Computed values

Hf2N (space group P42/mnm), dilute Ta solute / r2SCAN meta-GGA / solution energy of Ta relative to its pure element 0.52 eV / solution enthalpy ΔH_sol of Ta at the solid solubility limit 0.52 eV / volume change per Ta solute atom -3.3 Å³
Ti8C2N (space group #12), isolated Ta impurity / r2SCAN meta-GGA / solution energy of Ta relative to its pure element -0.25 eV / solution enthalpy ΔH_sol of Ta at the solid solubility limit -0.25 eV / volume change per Ta solute atom 0.3 Å³